Computed values

TaCl4 (Immm) | PBE | total magnetic moment per atom: 0.00 Bohr magnetons per atom
Sc5NiTl2Pb (Cmcm) | r²SCAN | total magnetic moment per atom: 0.00 Bohr magnetons per atom
GdBe2Si2 (I4/mmm) | r²SCAN | compression modulus: 100 GPa
Li2BaMg2Si2 (R-3m) | r²SCAN | D_calc: 2.70 g cm⁻³ | decomposition energy ΔEd (compound minus competing phases): -6 meV atom⁻¹ | cohesive energy Ec: 2.93 eV/atom | N(EF): 0.06 per eV per atom
Sb3O2ClF4 (P-1) | r2SCAN+rVV10 | computed minimum direct band gap: 4.18 eV
La(SeO4)Br (Pc) | HSE06 | computed minimum direct band gap: 4.15 eV
BAsO4 (C2221) | r²SCAN | computed bandgap: 4.88 eV
EuDyCuS3 (Pnma) | r²SCAN | atomic volume: 21.2 A^3/atom
CaAgAs (P-62m) | r2SCAN+rVV10 | D_calc: 5.86 g cm⁻³ | cohesive energy Ec: 3.72 eV/atom | N(EF): 0.00 per eV per atom
RaPtO3 (P63mc) | r2SCANh | E_f: -1.66 eV/atom
SrLuCuS3 (Cmcm) | r2SCAN+rVV10 | total magnetic moment per atom: 0.00 Bohr magnetons per atom
CoFeO3 (Pna21) | r²SCAN | E_f: -1.44 eV/atom
BaCuS2 (P21/c) | r²SCAN | atomic volume: 22.7 A^3/atom
KBiF4 (P21) | PBE0 | computed minimum direct band gap: 7.49 eV | D_calc: 5.33 g cm⁻³
Fe5O8 (C2/m) | r²SCAN | computed minimum direct band gap: 0.94 eV
YAc2AlO6 (R-3) | HSE06 | atomic volume: 13.5 A^3/atom
CsWCl4 (Cmcm) | r2SCAN+U | D_calc: 3.92 g cm⁻³ | decomposition energy ΔEd (compound minus competing phases): 102 meV atom⁻¹
Y3Br4 (P21/m) | r2SCAN+rVV10 | D_calc: 4.62 g cm⁻³ | decomposition energy ΔEd (compound minus competing phases): 14 meV atom⁻¹ | cohesive energy Ec: 4.38 eV/atom
LiZrRuSb (F-43m) | PBE | D_calc: 7.95 g cm⁻³ | decomposition energy ΔEd (compound minus competing phases): -10 meV atom⁻¹ | cohesive energy Ec: 4.93 eV/atom
ThNiC (P42/mmc) | r²SCAN | D_calc: 10.05 g cm⁻³ | cohesive energy Ec: 6.46 eV/atom | N(EF): 0.679 per eV per atom
LiAlSiS4 (I-4) | HSEsol | E_f: -1.13 eV/atom
BaMnSbAs (Imm2) | r²SCAN | D_calc: 5.73 g cm⁻³ | decomposition energy ΔEd (compound minus competing phases): 13 meV atom⁻¹ | cohesive energy Ec: 3.61 eV/atom
NiMnBr4 (P21212) | r2SCAN+U+rVV10 | maximum local magnetic moment: 4.51 μ_B | Js: 0.00 T | energy of the lowest non-ferromagnetic order relative to the ferromagnetic state: -47.4 meV per magnetic atom
Lu2Pd2ZnGa (P-62m) | r²SCAN | ratio of the DOS at EF to the average DOS on the fuller side: 1.39 | average electronic DOS on the fuller side of EF: 0.44 per eV per atom